First-principles data

- CsLiCrO₄ (F4̄3m): DFT-r2SCAN heat of formation -2.17 eV atom⁻¹
- Zn₃Ta₂O₈ (C2/c): DFT-PBEsol heat of formation -2.24 eV atom⁻¹
- ZrSnTe₄ (P2/m): DFT-r2SCAN heat of formation -0.56 eV atom⁻¹
- LiScVO₄ (Imma): DFT-r2SCAN heat of formation -2.97 eV atom⁻¹
- Y₃Ni₂Ge₃ (Cmcm): DFT-r2SCAN heat of formation -0.88 eV atom⁻¹
- LuTiTaO₆ (P2₁/c): r²SCANh heat of formation -3.49 eV atom⁻¹
- Ruddlesden–Popper Sr₃Ti₂O₇ (I4/mmm): DFT-r2SCAN heat of formation -3.40 eV atom⁻¹
- Zr₄NbC₅ (I4/mmm): DFT-r2SCAN heat of formation -0.93 eV atom⁻¹
- CoTiO₃ (R3̄): r²SCAN+rVV10 heat of formation -2.53 eV atom⁻¹; vs experiment: formation enthalpy -291.5 kcal/mol (298 K)
- Hf₂CuGe₂ (P4/mbm): DFT-r2SCAN heat of formation -0.48 eV atom⁻¹
- K2NiF4-type Ba₂PbO₄: DFT-r2SCAN heat of formation -2.22 eV atom⁻¹
- HgZn2Te3 (Imm2): DFT-r2SCAN heat of formation -0.44 eV atom⁻¹